DFT-r2SCAN predicts that Zn$_3$AuCa$_2$Ge$_4$ (space group #115) has an Au-site V$_{zz}$ of -8.12 ×10²¹ V/m² and an Au-site field-gradient asymmetry parameter of 0.00.
DFT-r2SCAN gives Zn$_2$Ir$_4$ZrGe (space group #123) an Ir-site V$_{zz}$ of 10.6 ×10²¹ V/m² and an Ir-site field-gradient asymmetry parameter of 0.41.